Sn2Ir (Fm-3m, no. 225), DFT-r2SCAN optimised crystal structure by LAK → ballistic-limit conductance per cross-sectional area, current crossing the (001) plane 0.595 ×10¹⁵ S/m², ballistic-limit conductance per cross-sectional area, current crossing the (110) plane 0.588 ×10¹⁵ S/m², ballistic-limit conductance per cross-sectional area, current crossing the (111) plane 0.612 ×10¹⁵ S/m²
cyclo[C(C(CH2)2)CH(O)CHC(CH)CHCH](ads) + O(ads) → cyclo[C(C(CH2)2)CH(O)CHC(C)CHCH](ads) + OH(ads) on Ru(0001) by optB88-vdW//rev-vdW-DF2 (remark: the same calculation in rev-vdW-DF2 missed its lab check) → activation barrier with respect to the separately adsorbed reactants 1.49 eV